[r²SCAN+rVV10] rhombohedral magnesium thioaluminate (space group R3̄m): phonon thermal conductivity κ_ph in the direction where it is highest, from the Boltzmann equation with r2SCAN at 300 K = 25.32 W/m·K
[HSE06 hybrid DFT] monoclinic Br2 Cl1 Si1 (space group C2/m): magnetic moment per atom = 0.00 Bohr magnetons per atom
[r²SCAN with the gap of HSE06, with independent particles] cubic ordered In₁.₅Ga₀.₅O₃ (space group Ia3̄): film extinction coefficient at 532 nm = 0.00, film n at 532 nm = 2.05
[r2SCAN meta-GGA] tetragonal Ca1 Ge3 (space group I4/mmm): formation energy from the elements = -0.26 eV/atom